Compound	Space group	System	Theory	Result
hexagonal Na3Bi	P63/mmc	(0001) surface, 19.2 Å film	r²SCAN	average nearest-neighbor distance 3.149 angstrom; geometric slab thickness excluding atomic radii 17.36 angstrom
(112̄0) CGeSi₂ surface	P6₃mc, no. 186	film thickness 3.4 Å	PBEsol	average nearest-neighbor distance 1.927 angstrom; geometric slab thickness excluding atomic radii 2.883 angstrom; minimum interatomic distance 1.773 angstrom
(101̄0) silicon carbide surface	P6₃/mmc, no. 194	film thickness 9.9 Å	PBEsol	average nearest-neighbor distance 1.988 angstrom; geometric slab thickness excluding atomic radii 8.833 angstrom; minimum interatomic distance 1.953 angstrom
(112̄0) MgO₄Zn₃ surface	R3̄m, no. 166	film thickness 4.6 Å	PBE	average nearest-neighbor distance 2.027 angstrom; geometric slab thickness excluding atomic radii 2.942 angstrom; minimum interatomic distance 2.001 angstrom
(100) indium bismuthide surface	P4/nmm, no. 129	film thickness 9.8 Å	PBEsol	average nearest-neighbor distance 3.098 angstrom; geometric slab thickness excluding atomic radii 7.220 angstrom; minimum interatomic distance 3.093 angstrom
(110) CsCl-type OsZr surface	-	film thickness 13.9 Å	PBE	average nearest-neighbor distance 2.781 angstrom; geometric slab thickness excluding atomic radii 11.70 angstrom; minimum interatomic distance 2.673 angstrom
(110) chalcopyrite copper indium sulfide surface	-	film thickness 7.9 Å	PBE	average nearest-neighbor distance 2.322 angstrom; geometric slab thickness excluding atomic radii 6.332 angstrom; minimum interatomic distance 2.221 angstrom
(100) PdPt surface	P4/nmm, no. 129	film thickness 8.2 Å	LDA	average nearest-neighbor distance 2.655 angstrom; geometric slab thickness excluding atomic radii 6.678 angstrom; minimum interatomic distance 2.621 angstrom
(001) zirconium disulfide surface	P2₁/c, no. 14	film thickness 9.3 Å	PBEsol	average nearest-neighbor distance 2.451 angstrom; geometric slab thickness excluding atomic radii 8.719 angstrom; minimum interatomic distance 2.355 angstrom
(101̄0) wurtzite indium arsenide surface	P6₃mc, no. 186	film thickness 3.8 Å	PBE	average nearest-neighbor distance 2.641 angstrom; geometric slab thickness excluding atomic radii 2.048 angstrom; minimum interatomic distance 2.641 angstrom
(100) Al₄As₅Ga surface	I4̄, no. 82	film thickness 13.5 Å	PBEsol	average nearest-neighbor distance 2.478 angstrom; geometric slab thickness excluding atomic radii 12.49 angstrom; minimum interatomic distance 2.434 angstrom
(001) rock-salt barium selenide surface	Fm3̄m, no. 225	film thickness 9.8 Å	PBEsol	average nearest-neighbor distance 3.241 angstrom; geometric slab thickness excluding atomic radii 6.522 angstrom; minimum interatomic distance 3.221 angstrom
(100) α-cristobalite silica surface	-	film thickness 7.6 Å	PBEsol	average nearest-neighbor distance 1.624 angstrom; geometric slab thickness excluding atomic radii 4.578 angstrom; minimum interatomic distance 1.618 angstrom
CoFe	Imma	(010) surface, 5.9 Å film	PBEsol	average nearest-neighbor distance 2.385 angstrom; geometric slab thickness excluding atomic radii 3.953 angstrom; minimum interatomic distance 2.357 angstrom
(112̄0) CdHgS₂ surface	R3m, no. 160	film thickness 8.3 Å	PBEsol	average nearest-neighbor distance 2.472 angstrom; geometric slab thickness excluding atomic radii 6.675 angstrom; minimum interatomic distance 2.461 angstrom
(110) rock-salt zirconium nitride surface	-	film thickness 6.5 Å	PBE	average nearest-neighbor distance 2.179 angstrom; geometric slab thickness excluding atomic radii 4.692 angstrom; minimum interatomic distance 2.161 angstrom
(010) C₄Hf₂WZr surface	C2/m, no. 12	film thickness 4.8 Å	PBEsol	average nearest-neighbor distance 2.150 angstrom; geometric slab thickness excluding atomic radii 3.371 angstrom; minimum interatomic distance 2.037 angstrom
TiSiO4	Imm2	(110) surface, 9.7 Å film	PBEsol	average nearest-neighbor distance 1.653 angstrom; geometric slab thickness excluding atomic radii 9.305 angstrom; minimum interatomic distance 1.545 angstrom
(111) body-centered cubic molybdenum surface	-	film thickness 4.5 Å	PBEsol	average nearest-neighbor distance 2.450 angstrom; geometric slab thickness excluding atomic radii 3.095 angstrom; minimum interatomic distance 2.390 angstrom
(112̄0) C₂SiW surface	P3m1, no. 156	film thickness 7.7 Å	PBEsol	average nearest-neighbor distance 1.885 angstrom; geometric slab thickness excluding atomic radii 6.660 angstrom; minimum interatomic distance 1.764 angstrom
(001) C₃Ta₂V surface	Immm, no. 71	film thickness 18.3 Å	LDA	average nearest-neighbor distance 2.120 angstrom; geometric slab thickness excluding atomic radii 16.73 angstrom; minimum interatomic distance 2.047 angstrom
(001) γ-nickel surface	-	film thickness 10.4 Å	PBEsol	average nearest-neighbor distance 2.419 angstrom; geometric slab thickness excluding atomic radii 8.547 angstrom; minimum interatomic distance 2.403 angstrom
(010) Cl₄MnNa₂ surface	Pbam, no. 55	film thickness 5.9 Å	PBEsol	average nearest-neighbor distance 2.523 angstrom; geometric slab thickness excluding atomic radii 4.357 angstrom; minimum interatomic distance 2.420 angstrom
(112̄0) CaCdSb₂Zn surface	P3m1, no. 156	film thickness 6.8 Å	PBEsol	average nearest-neighbor distance 2.777 angstrom; geometric slab thickness excluding atomic radii 5.173 angstrom; minimum interatomic distance 2.652 angstrom